Simulation summary

HSE06 (CP2K, on relaxed structures, arrangements: 3) predicts that F hopping along Si⁰-Si³⁺-O at a thick Si(001)/SiO2 interface, model H (entry 22: Si-Si 2.42 Å, Si-O-Si 142°) has a formation energy with respect to the atom in crystalline silicon of -1.81 eV. HSE06 (VASP, on a learned potential's structure, mesh: 2, repeats: 2x1x1) predicts that Li hopping along O-Si⁴⁺-O at a Si(001)/SiO2 interface, model B (around 28: Si-O-Si 153° and 134°) at -1.5% strain has a formation energy with respect to the atom in crystalline silicon of -0.75 eV. HSE gives Al hopping along Si⁰-Si²⁺-O at a Si(001)/SiO2 interface, model B (entry 34: Si-Si 2.34 Å, Si-O-Si 145°) a formation energy with respect to the atom in crystalline silicon of 2.05 eV. HSE06 (VASP, on a learned potential's structure) gives O hopping along O-Si⁴⁺-O in amorphous SiO2, model D (around 80: Si-O-Si 128° and 124°) a formation energy with respect to the atom in crystalline silicon of 4.18 eV. HSE06 (VASP, on relaxed structures, arrangements: 3) predicts that Na hopping along Si²⁺-O-Si⁴⁺ at a Si(001)/SiO2 interface, model A (across 15: Si-O-Si 142°) has a formation energy with respect to the atom in crystalline silicon of -2.75 eV. HSE predicts that Si hopping along Si⁰-Si³⁺-O at a Si(110)/SiO2 interface, model D (entry 1: Si-Si 2.29 Å, Si-O-Si 115°) at -0.1% strain has a formation energy with respect to the atom in crystalline silicon of 4.77 eV, a site energy difference (final site minus initial site) of -0.200 eV and an energy barrier for the hop of 0.61 eV. HSE gives Pt hopping along Si³⁺-O-Si³⁺ at a Si(110)/SiO2 interface, model B (across 28: Si-O-Si 139°) at +2.0% strain a formation energy with respect to the atom in crystalline silicon of 2.62 eV. r²SCAN (CP2K, relaxed, cutoff ry: 1400, force limit: 0.02, spin orbit: False) predicts that the O–Si(IV)–O diffusion step for germanium at the model D interface between Si(110) and SiO2 (around site 8, with Si–O–Si angles of 127° and 136°) has a formation energy with respect to the atom in crystalline silicon of 2.88 eV. HSE gives Si migration along the O–Sn–O pathway (Sn substituted for Si⁴⁺) at the Si(110)/SiO2 interface (model B, around site 9, Si–O–Si angles of 130° and 122°) a formation energy with respect to the atom in crystalline silicon of 2.67 eV and a site energy difference (final site minus initial site) of -2.32 eV. PET-MAD (a learned potential, repeats: 2x2x1) predicts that the Si(III)–NH–Si(III) migration path of P at the Si(110)–SiO2 boundary (structure G, bridging O replaced by NH, across site 4, Si–O–Si = 125°) has a formation energy with respect to the atom in crystalline silicon of 4.68 eV. HSE predicts that the C jump along Si⁰–Si³⁺–O at Si(110)/SiO2 (model H, entry 38, d_Si–Si = 2.33 Å, θ_Si–O–Si = 137°) has a formation energy with respect to the atom in crystalline silicon of 0.36 eV, a site energy difference (final site minus initial site) of 3.95 eV and an energy barrier for the hop of 4.26 eV. HSE06 (VASP, on relaxed structures, arrangements: 3) predicts that Cs hopping along O-Al(for Si⁴⁺)-O in amorphous SiO2, model A (around 79: Si-O-Si 137° and 138°) has a formation energy with respect to the atom in crystalline silicon of -12.13 eV. HSE06 (CP2K, on relaxed structures) predicts that Mg migration along the O–Sn–O pathway (Sn substituted for Si⁴⁺) at the Si(110)/SiO2 interface (model B, around site 20, Si–O–Si angles of 138° and 142°) has a formation energy with respect to the atom in crystalline silicon of -6.80 eV. HSE gives the Si(3+)→O→Si(4+) diffusion step of Ga (a-SiO2 with one V_O, across site 1, θ(Si-O-Si) = 115°) a formation energy with respect to the atom in crystalline silicon of 2.09 eV, a site energy difference (final site minus initial site) of 0.180 eV and an energy barrier for the hop of 0.57 eV. r²SCAN (VASP, relaxed, arrangements: 3) predicts that the Si³⁺–Si³⁺–O jump of I in a-SiO2 with one V_O (entry 3, 2.32 Å Si–Si bond, 119° Si–O–Si angle) has a formation energy with respect to the atom in crystalline silicon of -1.75 eV. HSE predicts that an atom of arsenic moving across linkage 21 (Si²⁺-O-Si⁴⁺, bond angle of 150 degrees) at the -1.2%-strained model B interface between Si(001) and SiO2 has a formation energy with respect to the atom in crystalline silicon of 3.82 eV, a site energy difference (final site minus initial site) of 0.340 eV and an energy barrier for the hop of 0.46 eV. r²SCAN (VASP, on a learned potential's structure, mesh: 2) predicts that Si hopping along Si⁰-C(for Si²⁺)-O at a Si(110)/SiO2 interface, model G (entry 40: Si-Si 2.35 Å, Si-O-Si 145°) at +1.0% strain has a formation energy with respect to the atom in crystalline silicon of 0.15 eV. r²SCAN (VASP, relaxed, arrangements: 5, force limit: 0.03, spin orbit: False) gives an atom of antimony moving along Si(III)-O-Si(IV) bridge 6 (bridging angle 131°) at the model A interface between (110)-oriented silicon and SiO2 a formation energy with respect to the atom in crystalline silicon of 2.69 eV. HSE06 (VASP, on a learned potential's structure, mesh: 2) predicts that P diffusion via the Ge-O-Si³⁺ path (Ge on one Si³⁺ site) at the SiO2/Si(111) interface (model A, across 36, ∠Si-O-Si = 152°) has a formation energy with respect to the atom in crystalline silicon of 2.40 eV. HSE predicts that B hopping along Si⁰-Si²⁺-O at a thick rough Si(001)/SiO2 interface, model C (entry 34: Si-Si 2.36 Å, Si-O-Si 138°) has a formation energy with respect to the atom in crystalline silicon of 2.68 eV, a site energy difference (final site minus initial site) of -1.41 eV and an energy barrier for the hop of 1.47 eV. HSE gives Si hopping along Si⁰-Ge(for Si³⁺)-O at a Si(110)/SiO2 interface, model D (entry 28: Si-Si 2.34 Å, Si-O-Si 139°) a formation energy with respect to the atom in crystalline silicon of 3.66 eV, a site energy difference (final site minus initial site) of 0.670 eV and an energy barrier for the hop of 0.88 eV.